DFT-LDA predicts that Al2 Ge2 S5 (P3̄m1) has a cell volume per atom of 18.0 Å^3/atom.
PBE+D3(BJ) predicts that cubic GaSb (+2% uniaxial strain along [001]) has a strain energy of 1.916 meV per atom and a σ_uniaxial (tensile > 0) of 1.106 GPa.
PET-OMat-S (machine-learned potential) predicts that Al2 O6 Sc1 Y1 (P3̄m1) (-3% biaxial strain in the (0001) plane) has a cell volume per atom of 11.0 Å^3/atom.
GGA-PBEsol gives CoFe (Cmm2) (+4.5% biaxial strain in the (010) plane) an a-axis length of 2.909 angstrom, a unit cell dimension b of 3.821 angstrom, a lattice parameter c of 12.36 angstrom, a crystallographic density Dx of 8.325 g/cm^3, a mean distance to the closest neighbouring atom of 2.401 angstrom and a shortest Co–neighbor distance in the first coordination shell of 2.401 angstrom. Measurements on unstrained CoFe (phase not stated) find a density of 8031 kg/m³, or 8.031 g/cm³.
GGA-PBEsol predicts that ordered Ge₂.₅Si₀.₅N₄ (I4̄) (-0.5% biaxial strain in the (001) plane) has a (001) out-of-plane strain of 0.567 %.
HSE06@PBE predicts that KBiHf2O6 (Amm2) (+4.5% biaxial strain in the (001) plane, other dimensions held) has a calculated lowest direct bandgap of 4.926 eV.
GGA-PBE predicts that Al1 Co2 Sb1 (Pmn2₁) has an E_f of -0.15 eV atom⁻¹.
vdW-DF-C09 predicts that perovskite SrFeO₃ has an electronic density of states near the Fermi level (within about 0.2 eV) of 0.221 states/eV per atom, a spin polarisation near the Fermi level of -29.44 % and a largest atomic spin magnetic moment of 2.810 μB. In the lab, it shows an ordered moment of 2.7 μB (cubic perovskite, for Fe, 77 K, stoichiometric, helical order).
PBE+D3(BJ) gives NaMgHCl2 (P2/m) a cell volume per atom of 17.9 Å^3/atom.
r²SCAN predicts that Fe1 O6 Sr2 Ta1 (P4/mmm) has a crystallographic density Dx of 6.637 g/cm^3, a mean distance to the closest neighbouring atom of 2.108 angstrom, an a-axis length of 3.961 angstrom, a lattice parameter c of 8.100 angstrom and a ⟨d⟩ from the Ta site to its 6 NNs of 1.973 angstrom.
MACE-MPA-0 (machine-learned potential) gives Se2 Ta1 Te2 W1 (P3m1) (remark: doubtful: it includes the strain energy of another functional's geometry) an E_f of -0.43 eV atom⁻¹.
GGA-PBE predicts that Li3PS2Se2 (Fmm2) (-3% uniaxial strain along [001]) has a cell volume per atom of 21.5 Å^3/atom.